Calculated properties

PBEsol predicts that a 2D form of BaCaBi2S4F2 has an ionization energy of 5.2 eV.
LDA predicts that the (11-20) surface of TlVC2 (space group R3m) (7.0 Å film) has an ionization energy of 4.2 eV.
PBE+D3 predicts that the (110) silicon(IV) selenide surface (space group #122) (film thickness 8.0 Å) has an ionization energy of 6.0 eV.
LDA gives a 2D form of Cr2Si2Te5S (remark: doubtful) an ionization energy of 5.4 eV.
optB86b-vdW predicts that a 2D form of Sn3S2Se4 (space group #8) (2-layer) (remark: doubtful) has an ionization energy of 6.0 eV.
r2SCAN+D3(BJ) predicts that a (11-20)-oriented slab of Cd2PCl (around 9 Å in thickness, indices relative to the ordered structure's axes, outermost P exchanged for Bi) has an ionization energy of 4.9 eV.
PBEsol predicts that the (11-20) surface of CdZn4S4Se (space group R3m) (3.9 Å film) has an ionization energy of 6.0 eV.
PW91 predicts that the (100) face of magnesium zinc telluride MgZnTe2 (space group #31) (film thickness 6.7 Å) has an ionization energy of 5.5 eV.